AlF3, recoiling F atom, α-AlF3 structure, bonded to 2 Al, 176-atom cell at 0 K, kicked along [-0.74 -0.26 1 0.58], 97° from pointing at a bonded neighbour, on a line that passes 0.1 Å from the F atom 2.9 Å ahead, one trajectory after a recoil of 24.8 eV by r2SCAN molecular dynamics → PKA displacement magnitude Δr(t = 2.84 fs) 0.45 Å, PKA displacement magnitude Δr(t = 4.26 fs) 0.67 Å, PKA displacement magnitude Δr(t = 6.41 fs) 0.99 Å, PKA displacement magnitude Δr(t = 9.4 fs) 1.41 Å, PKA displacement magnitude Δr(t = 13.64 fs) 1.84 Å, PKA displacement magnitude Δr(t = 20.66 fs) 2.00 Å
c-Si, calcium in an interstitial position, charge 0, spin 1, about C3v symmetry, nucleus: Si with 4 Si at 2.34 to 2.49 Å and 1 Ca at 2.82 Å, 2.82 Å from the atom with the most spin, mean of 3 alike by r2SCAN on HSE06 geometries (remark: probably depends on the cell's size; the isotropic part lacks core polarization) → isotropic HFCC of ²⁹Si 1.23 MHz, anisotropic ²⁹Si hyperfine constant b (A∥ = a + 2b) -0.99 MHz
hexagonal BN, substitutional silicon on the boron site next to a vacancy on the nitrogen sublattice, at the measured lattice, charge -1, spin 1/2, about C2 symmetry, nucleus: B with 3 N at 1.42 to 1.44 Å, 2.68 Å from the atom with the most spin, mean of 2 alike by PBEsol on HSE06 geometries → a$_{iso}$(¹¹B) 1.79 MHz, axial part b of the boron-11 hyperfine tensor (where A∥ = a + 2b) 1.11 MHz, nuclear quadrupole coupling constant of ¹¹B 3.46 MHz, net spin within the atom's Voronoi cell 0.016 electrons
amorphous InGaZnO_x (In/Ga/Zn molar ratio 2/1/3), O atom (bonded to 2 Ga and 1 Zn; 3.11 Å from the defect) at an O vacancy holding two H (charge +2; as one H on metal and a hydroxyl; the missing O was bonded to 2 In and 2 Zn; nearest metals In at 2.1 Å, In at 2.2 Å, Zn at 2.6 Å, Zn at 3.1 Å and Zn at 3.2 Å) by r2SCAN (remark: such values missed their lab check; a learned potential made the glass) → ¹⁷O NMR quadrupolar coupling parameter C_Q 5.09 MHz, electric-field-gradient (EFG) asymmetry η 0.69
product complex of the gas-phase protolysis Ru(Me-amd)2(CO)2 + CH3OH → Ru(Me-amd)(CH3O)(CO)2 + HMe-amd, singlet; HMe-amd: N,N'-dimethylacetamidine, Me-amd: N,N'-dimethylacetamidinate by r2SCAN-D4//ωB97X-D3(BJ) (remark: not checked against measurements) → 298 K enthalpy referenced to the isolated reactants -61.6 kJ mol⁻¹
amorphous InZnO_x (In/Zn = 1/2), Zn atom (bonded to 4 O; 3.58 Å from the defect) at an O vacancy (charge 0; the missing O was bonded to 2 In and 1 Zn; nearest metals Zn at 1.6 Å, In at 1.7 Å, In at 1.8 Å, In at 3.3 Å and Zn at 3.6 Å) by r2SCAN (remark: such values missed their lab check; a learned potential made the glass) → ⁶⁷Zn quadrupole coupling constant (C_Q) -18.1 MHz, electric-field-gradient (EFG) asymmetry η 0.53
amorphous In-Ga-Zn oxide (In:Ga:Zn = 3:1:1), O atom (bonded to 4 In; 2.78 Å from the defect) at an O vacancy with one H 2.1 Å away (charge -1; as H on metal; the missing O was bonded to 1 In and 3 Zn; the metals nearest to the vacant site are Zn at 1.6 Å, Zn at 1.9 Å, In at 2.0 Å, Zn at 2.7 Å and Zn at 3.3 Å) by r2SCAN (remark: not checked against measurements; a learned potential made the glass; it may ionize in a larger cell; metals trap two of the electrons, and in HSE06 such forms are almost never as stable as charge +1; without the cell's charged background, about 0.2 eV higher per unit of positive charge; with the core hole its sign may differ) → initial-state O 1s core-level shift (CLS) from the mean O binding energy in the defect-free film 0.20 eV, initial-state oxygen 1s core-electron binding energy minus that of the same atom without the defect -0.15 eV
reaction of the NH$_{2}$O⁻ anion with Ge(OH)$_{3}$–SiH$_{3}$ (model compound for SiGe) that cleaves the Ge–Si linkage in water, 3 further explicit waters, etchant at 1 mol/L, associative path by LC-ωPBE-D3(BJ)/SMD//B3LYP-D4 (remark: this method missed its lab check; B3LYP-D4 and ωB97M-V disagree, so the saddle may be misplaced; ωB97M-V's barriers for Ge and SiGe are far above those from measured etch rates) → Gibbs free energy of activation ΔG‡ at 25 °C for the greatest climb from the reactants or any previously reached minimum 116.7 kJ mol⁻¹, log10 k (Eyring, per bond, k in s⁻¹, 25 °C, 1 M etchant) -7.6
bare NiSi(010), in the setting Pnma, whose b is the shortest axis, N atom (bonded to 2 C and Hf, and to Ni of the surface) of intact adsorbed HfCp(NMe2)3, coverage 0.44 per nm² by r2SCAN ΔSCF on r2SCAN+rVV10 geometries (remark: its lab check passed, but had no case like this; the thin slab distorts; the surface is metastable, as it has a lower form) → E$_{B}$(N 1s) (E$_{F}$ = 0, calibrated to one experimental line) 398.86 eV
bare (110)-oriented Mo, band of the in-plane vibration of H bonded to three Mo (the lower in wavenumber of 2 such; one mode per cell) at the reacting site after the step aniline → NHPh* + H* (aniline dissociates at a bond to H), 1.1 nm² cell by PBEsol (remark: such values missed their lab check in r2SCAN+rVV10; the product may have lower forms) → harmonic vibrational wavenumber ν̃ 810 cm⁻¹
bare (1-102) surface of α-Al$_{2}$O$_{3}$, ordered monolayer of the carboxylic acid C5H10O2 (R-COOH → RCOO* + H*, R = butyl, H* on a surface anion), 4.11 molecules per nm², 1 per cell by rev-vdW-DF2 (remark: this kind of calculation missed its lab check) → SAM thickness (uncoated surface's top atom to molecules' top atom, H atoms excluded) 5.8 Å
cyclo[C(CH$_{2}$CH$_{2}$)CHCHCHCH]* → cyclo[C(CHCH$_{2}$)CHCHCHCH]* + H* on Al/Ru-terminated RuAl(110) by rev-vdW-DF2 (remark: not checked against measurements) → Δ$_{r}$E for separately adsorbed species -0.67 eV